DFT results

the reaction H2O* → OH* + H* on Mo(110) precovered with 5.3 Cl per nm², 1.12 nm² cell / optB88-vdW//rev-vdW-DF2 (remark: the same calculation in rev-vdW-DF2 missed its lab check on clean surfaces' barriers) / forward barrier Ea,fwd, referenced to the adsorbed reactant 0.82 eV / ETS − E(separately adsorbed products) 1.87 eV / change in apparent activation energy relative to the clean surface, both measured from the gas phase 0.45 eV
splitting of RuCl(CO)3* into RuCl(CO)2* + CO* on the mixed aluminum/ruthenium-terminated RuAl(110) surface / rev-vdW-DF2 (remark: this method missed its lab check) / forward barrier Ea,fwd, referenced to the adsorbed reactant 0.12 eV
formation of 2 H* from surface-bound H2 on the (211) facet of Rh with CH2CHCH2 already adsorbed at an areal density of 2.8 nm⁻², surface cell area 1.07 nm² / RPBE//rev-vdW-DF2 (remark: an adsorbed state may be short-lived; it may split as it lands; the barrier may be too high, as the path starts above the reactants' lowest state) / forward barrier Ea,fwd, referenced to the adsorbed reactant 0.50 eV
Cl transfer from AlCpCl2* to the surface, AlCpCl2* → AlCpCl* + Cl*, on IrAl(110), Al/Ir-terminated / rev-vdW-DF2 (remark: this method missed its lab check; an adsorbate's ring lies on the surface, and has nearly left its metal; the saddle has no imaginary mode on a rigid slab) / forward barrier Ea,fwd, referenced to the adsorbed reactant 0.34 eV
reaction Ni(iPr-dad)2* → Ni(CH3CH(CH3)NCHCHNC(CH3)CH3)(iPr-dad)* + H* on Ni/Si-terminated NiSi(111) precovered with 0.6 iPr-dad per nm², 1.54 nm² cell, iPr-dad: 1,4-diisopropyl-1,4-diazabutadiene / optB88-vdW//rev-vdW-DF2 (remark: the same calculation in rev-vdW-DF2 missed its lab check on clean surfaces' barriers; the layer rearranges into a higher form than its reference, and a lower one may exist) / forward barrier Ea,fwd, referenced to the adsorbed reactant 0.86 eV
HCHO* dissociation to CH2* + O* on the (110) face of Al-terminated D0₂₃ (ZrAl3-type) ZrAl3 / optB88-vdW//rev-vdW-DF2 (remark: the same calculation in rev-vdW-DF2 missed its lab check) / forward barrier Ea,fwd, referenced to the adsorbed reactant 0.57 eV / Ea,app (from the gas-phase reactant) -1.37 eV
CH3CH* → CH2CH* + H*, Al/Cu-terminated θ-CuAl2(101) / r2SCAN+rVV10//rev-vdW-DF2 (remark: the same calculation in rev-vdW-DF2 missed its lab check) / forward barrier Ea,fwd, referenced to the adsorbed reactant 1.06 eV
the reaction HfF4* → HfF3* + F* on Si-terminated HfSi(210) (axes b < c < a) / RPBE//rev-vdW-DF2 / forward barrier Ea,fwd, referenced to the adsorbed reactant 0.47 eV / Ea,app (from the gas-phase reactant) -0.59 eV
elementary step Al(C2H5)2Cl* + * → Al(C2H5)2* + Cl* on Ni2Al3(10-11) with Al termination / rev-vdW-DF2 (remark: this method missed its lab check) / forward barrier Ea,fwd, referenced to the adsorbed reactant 0.24 eV / Ea,app (from the gas-phase reactant) -1.60 eV
reaction TiCpCl2* → TiCl2* + (Cp)* on Si-terminated TiSi(210) (axes b < c < a) / RPBE//rev-vdW-DF2 (remark: DFT didn't follow the whole path) / forward barrier Ea,fwd, referenced to the adsorbed reactant 1.11 eV
elementary step CH3OH* + * → CH2OH* + H* on NiAl(100) with Al termination / rev-vdW-DF2 (remark: this method missed its lab check) / forward barrier Ea,fwd, referenced to the adsorbed reactant 1.20 eV / Ea,app (from the gas-phase reactant) 0.17 eV
surface reaction CH3OH(ads) → CH2OH(ads) + H(ads) on Ru(10-15) precovered with 1.8 ethylcyclopentadienyl groups per nm², surface cell area 1.69 nm² / RPBE//rev-vdW-DF2 / forward barrier Ea,fwd, referenced to the adsorbed reactant 0.71 eV / ETS − E(separately adsorbed products) 1.00 eV
Ta(CH3)3Cl2* dissociation into Ta(CH2)(CH3)2Cl2* and H* on Al-terminated Al3Ta(110) with 7.2 preadsorbed Cl atoms per nm², surface cell area 1.4 nm² / rev-vdW-DF2 (remark: this method missed its lab check on clean surfaces' barriers; the surface itself rearranges; the layer rearranges into a lower form than its reference; the layer has a lower arrangement that the search missed; counts from the reactant's rearranged layer; may include a further rebuilding of the surface; a lower path may have been missed) / forward barrier Ea,fwd, referenced to the adsorbed reactant 1.70 eV
the reaction Hf(N(CH3)2)3(NH)* → Hf(HN(CH3)2)(N(CH3)2)2N* on Hf/N-terminated HfN(100) / optB88-vdW//rev-vdW-DF2 (remark: the same calculation in rev-vdW-DF2 missed its lab check) / forward barrier Ea,fwd, referenced to the adsorbed reactant 1.74 eV
H transfer from adsorbed SiH3CH3 to the surface, leaving adsorbed SiH2CH3, on Si-terminated C54-TiSi2(111) already bearing 10.3 CH3 per square nanometer, surface cell area 1.36 nm² / RPBE//rev-vdW-DF2 (remark: the surface itself rearranges; the layer rearranges into a lower form than its reference; the layer has a lower arrangement that the search missed; the barrier may be too high, as the path starts above the reactants' lowest state; counts from the reactant's rearranged layer; may include a further rebuilding of the surface; the reactant is unbound in this method, so this means little) / forward barrier Ea,fwd, referenced to the adsorbed reactant 3.24 eV
reaction Mo((CH3)3CN)2(N(CH3)2)2* → Mo((CH3)3CN)2(N(CH3)2)* + N(CH3)2* on Si-terminated tetragonal MoSi2(112) precovered with 4.8 CH3 per nm², surface cell area 1.65 nm² / rev-vdW-DF2 (remark: this method missed its lab check on clean surfaces' barriers; the surface itself rearranges; the layer rearranges into a higher form than its reference, and a lower one may exist) / forward barrier Ea,fwd, referenced to the adsorbed reactant 1.82 eV / Ea,app (from the gas-phase reactant) 1.24 eV
surface reaction N2H4(ads) → NH2NH(ads) + H(ads) on Ir(111) precovered with 1.2 ethylcyclopentadienyl groups per nm², surface cell area 1.61 nm² / optB88-vdW//rev-vdW-DF2 (remark: the same calculation in rev-vdW-DF2 missed its lab check on clean surfaces' barriers) / forward barrier Ea,fwd, referenced to the adsorbed reactant 0.78 eV / ETS − E(separately adsorbed products) 0.78 eV
*CH3CCHCCH3 → *CH3CCHCCH2 + *H on the Co/Si-terminated CoSi2(110) facet / rev-vdW-DF2 (remark: this method missed its lab check) / forward barrier Ea,fwd, referenced to the adsorbed reactant 1.06 eV
reaction SiCl2OCH3* → SiClOCH3* + Cl* on Si-terminated ZrSi2(021) (axes c < a < b) / optB88-vdW//rev-vdW-DF2 (remark: the same calculation in rev-vdW-DF2 missed its lab check) / forward barrier Ea,fwd, referenced to the adsorbed reactant 0.89 eV
reaction Cu(Cp)* → Cu(cyclo[CCHCHCHCH])* + H* on Al/Cu-terminated η2-CuAl(001) (axes b < c < a) / rev-vdW-DF2 (remark: this method missed its lab check) / forward barrier Ea,fwd, referenced to the adsorbed reactant 1.34 eV
SiHCl3* → SiHCl2* + Cl* step on Si-terminated NiSi2(111) at a PF3 precoverage of 1.7 nm⁻², surface cell area 1.15 nm² / rev-vdW-DF2 (remark: this method missed its lab check on clean surfaces' barriers; DFT didn't follow the whole path) / forward barrier Ea,fwd, referenced to the adsorbed reactant 0.46 eV / Ea,app (from the gas-phase reactant) 0.02 eV
elementary step SiF3N(CH3)2* + * → SiF2N(CH3)2* + F* on Mo5Si3(110) with Si termination / optB88-vdW//rev-vdW-DF2 (remark: the same calculation in rev-vdW-DF2 missed its lab check) / forward barrier Ea,fwd, referenced to the adsorbed reactant 0.79 eV / Ea,app (from the gas-phase reactant) 0.19 eV
*SiHI2 → *SiHI + *I on the Si/Ti-terminated Ti5Si3(0001) facet / rev-vdW-DF2 (remark: this method missed its lab check; the program warned about an electronic state; further bonds break past the saddle) / forward barrier Ea,fwd, referenced to the adsorbed reactant 0.78 eV
Si2H6(ad) → SiH3SiH2(ad) + H(ad) on RuSi(110) (CsCl prototype, Ru/Si-terminated) with TMM precoverage 2.1 nm⁻², 0.97 nm² cell, tmm: trimethylenemethane / r2SCAN+rVV10//rev-vdW-DF2 (remark: the same calculation in rev-vdW-DF2 missed its lab check on clean surfaces' barriers; an adsorbate has partly split; it may split as it lands) / forward barrier Ea,fwd, referenced to the adsorbed reactant 0.59 eV